| Compound | System | Theory | Remark | d_Ga-Cl [angstrom] | Adsorbate–surface Ga–Ti bond length [angstrom] | Vertical position with respect to the top non-H surface atom prior to adsorption [angstrom] |
|---|---|---|---|---|---|---|
| clean TiN(100) | Ga atom (bonded to Cl, and to Ti of the surface) of intact adsorbed GaCl3, coverage 0.86 per nm² | r2SCAN+rVV10 | partly dissociated, with a bond stretched by over 18%; at best metastable, as a reacted form is lower | 2.54 | 2.98 | 2.4 |